Computed values

trigonal Al$_{4}$S$_{2}$SeTe in No. 156 by PBE0 -> calculated VBM–CBM gap 1.64 eV
tetragonal CoFe$_{3}$NiPt in No. 99 by EAM (force field) (remark: doubtful: it relaxed to a cell whose proportions differ from the given one's by over 8%) -> second-order elastic constant C$_{44}$ 120.6 GPa
triclinic Al$_{2}$As$_{3}$GaInSb in No. 1, P1 ordering, 58% unlike pairs by DFT-LDA (remark: doubtful: it includes the strain energy of another functional's geometry) -> E − E(Cm order, 54% unlike pairs) 0.517 meV/atom
cubic aluminium nitride (AlN) in No. 225 by PET-MAD-S 1.6 (machine-learned potential) -> bulk modulus K 230 GPa [experiment: bulk modulus 221 GPa (rocksalt)]
rhombohedral AlInO$_{3}$ in No. 161 by DFT-LDA (remark: doubtful: it includes the strain energy of another functional's geometry) -> formation energy -2.58 eV per atom
Ca2CdSnS4 in P4/mmm by DFT (PBE) -> density 3.940 g/cm^3, mean nearest-neighbour distance 2.845 Å, lattice constant a 5.690 Å, c 5.721 Å, ⟨d$_{NN}$⟩ (Sn site, 6-fold coordination) 2.850 Å
rhombohedral CCrSiTi in No. 160 by PET-OMat-S (machine-learned potential) -> formation energy -0.41 eV per atom
TiMo4Cr3N8 in P3m1, -4.5% biaxial strain in the (0001) plane by r2SCAN meta-GGA -> lattice constant a 2.681 Å, c 22.31 Å, density 8.369 g/cm^3, mean nearest-neighbour distance 2.058 Å, distance from titanium to the closest atom in its first coordination shell 2.100 Å, distance from Ti to its farthest first-shell neighbor 2.112 Å